europium scandium oxide EuSc2O4 [Cmcm, orthorhombic] by r²SCAN → maximum atomic magnetic moment μ_max 6.56 μB, magnetization 0.00 T, abs(P(EF)) 0.0 %, min(E_non-FM) − EFM -6 meV per magnetic atom
Cs12Cr5O16F7 [R-3m, rhombohedral] by r2SCAN+U → mean atomic volume 22 A^3/atom
Tl2CrO4 [C2/m] by GGA-PBE → formation energy from the elements -1.5 eV atom⁻¹ [lab value: Tl2CrO4 (orthorhombic, Pnma): formation enthalpy = -957 kJ/mol (298 K)]
MnB2O4 [I-4, tetragonal] by HSE → Heyd–Scuseria–Ernzerhof (HSE06) energy gap Eg 5.88 eV
Pb2ZrTiO6 [R3] by r2SCAN+rVV10 → mean atomic volume 13 A^3/atom
cesium scandium antimonide Cs3Sc2Sb3 [C2/m, monoclinic] by r²SCAN → E_hull (compound itself excluded from the hull) 61 meV per atom
Fe2GeS4 [I-42m, tetragonal] by r²SCAN → E_hull (compound itself excluded from the hull) 161 meV per atom
Tl3Bi2O4Br3 [P4/mmm, tetragonal] by r2SCAN+rVV10 → shear elastic modulus 20 GPa, Young's modulus 52 GPa